* anticotunnite dilithium oxide, (001) facet, 5.8 Å film: WC electron affinity χ 1.1 eV
* Ca2SnTe3 in P-3m1, (11-20) surface, 4.5 Å film: HISS electron affinity χ 2.5 eV